First-principles data

* Bi2SbGaS6 (R3m): rVV10 hole eff. mass (directional harmonic avg.) 0.791 mₑ
* Sc2Ni2Se7 (Fd-3m): PET-OMAD-S (machine-learned potential) lowest Γ-point phonon frequency excluding acoustic modes (imaginary reported as negative) 50.72 cm⁻¹
* V5S4 (I4/m): r2SCAN meta-GGA density of electronic states g(E) within roughly 0.2 eV on either side of the Fermi level 0.604 states/eV per atom
* MnPt2Sb (I4/mmm): DFT (PBEsol) density of electronic states g(E) within roughly 0.2 eV on either side of the Fermi level 0.562 states/eV per atom, average v_F 4.578 10⁵ m/s, degree of spin polarisation around E_F -17.43 %, modulus of rigidity (Hill average) 34.68 GPa, Young's modulus (Voigt–Reuss–Hill average) 97.35 GPa, elastic constant C11 200.4 GPa
* FeHfNaTe4 (#8): HISS largest atomic spin magnetic moment 2.236 μ_B
* Nb4GaC2 (R-3m): HSEsol density of electronic states g(E) within roughly 0.2 eV on either side of the Fermi level 0.334 states/eV per atom
* AuMg3Si2Y3 (#189): DFT (PBEsol) density of electronic states g(E) within roughly 0.2 eV on either side of the Fermi level 0.280 states/eV per atom, modulus of rigidity (Hill average) 54.30 GPa, Young's modulus (Voigt–Reuss–Hill average) 132.6 GPa, elastic constant C11 141.7 GPa, elastic constant C12 31.67 GPa, elastic constant C13 61.56 GPa
* Cd2S3Se2Zn3 (#160): SevenNet-l3i5 (machine-learned potential) (remark: without LO-TO splitting) ω_max(Γ) 307 cm⁻¹